Simulation summary

Crystal  System  Method  Remark  Result
a free-standing (111) film of 6 cation layers cut from polar orthorhombic (Pca21) ZrO2  polar axis c, 1×2 cell, with 2 × (OH⁻ added on the positive face and H⁺ added on the negative face), doped with 2 Y for Zr and 1 O vacancy per 92 Å² cell, dopants in the outermost cation layer at the polarization's negative face  r2SCAN+rVV10  not checked against measurements; includes a lasting rearrangement of the host  mean effective co-ordination number of yttrium 6.2; average nearest-neighbor bond length of Y 2.317 Å; mean Y Bader charge 2.27 e; minimum Y–Y separation 3.60 Å; minimum distance between Y and the oxygen vacancy 3.42 Å; average change in bond vectors far from the dopants 0.00 Å
free-standing (0001) film of hexagonal La2O3, space group P-3m1, 6 cation layers thick  1 substitutional Y on La sites per 53 Å² cell, cation layer 2, no adsorbates, 2×2 in-plane supercell, hkl relative to a 3.9 Å × 3.9 Å × 6.1 Å cell  r2SCAN+rVV10  not checked against measurements  mean effective co-ordination number of yttrium 6.7; average nearest-neighbor bond length of Y 2.361 Å; mean Y Bader charge 2.21 e; average change in bond vectors far from the dopants 0.01 Å